When a neutral Ga vacancy (site 1 of 2) in tetragonal NaAgGa2S4 (space group I-4, tetragonal) (32-atom supercell, referenced to the pure elements) is calculated with DFT-LDA (remark: doubtful: it includes the strain energy of another functional's geometry), the defect formation energy is 5.6 eV.
We ran TM on a neutral Zr vacancy (4-fold site) in monoclinic LaZr2NbO8 (space group C2, monoclinic) (24-atom supercell, referenced to the pure elements) (remark: doubtful: it includes the strain energy of another functional's geometry) and found that its defect formation energy is 14.7 eV.
When neutral antisite In on the Al sublattice (site 1 of 3) in orthorhombic Sc6InAl5 (space group Immm, orthorhombic) (24-atom supercell, referenced to the pure elements) is calculated with mBEEF (remark: doubtful: it includes the strain energy of another functional's geometry), the defect formation energy is 0.0 eV.
We ran SevenNet-0 (machine-learned potential) on a neutral Cs vacancy in cubic Cs2NaTiF6 (space group Fm-3m, cubic) (30-atom supercell, referenced to the pure elements) and found that its defect formation energy is 1.5 eV.
When a neutral Ir interstitial in YIr6Ge3Si (space group P-6m2) (33-atom cell, from the pure elements) is calculated with r2SCAN meta-GGA, the defect formation energy is 4.1 eV.
When neutral antisite Mo on the Se sublattice (site 4 of 4) in monoclinic Mo4SSe4Te3 (space group Cm, monoclinic) (24-atom supercell, referenced to the pure elements) is calculated with r2SCAN+rVV10, the defect formation energy is 5.0 eV.
When neutral antisite Nb on the Si sublattice in tetragonal NbNi2Si2 (space group I4/mmm, tetragonal) (25-atom supercell, referenced to the pure elements) is calculated with HSE06 hybrid DFT (remark: doubtful: it includes the strain energy of another functional's geometry), the defect formation energy is 3.7 eV.
We ran DFT-LDA on neutral antisite S on the Sn sublattice in rhombohedral Sn3PtS8 (space group R-3m, rhombohedral) (24-atom supercell, referenced to the pure elements) (remark: doubtful: it includes the strain energy of another functional's geometry) and found that its defect formation energy is 2.3 eV.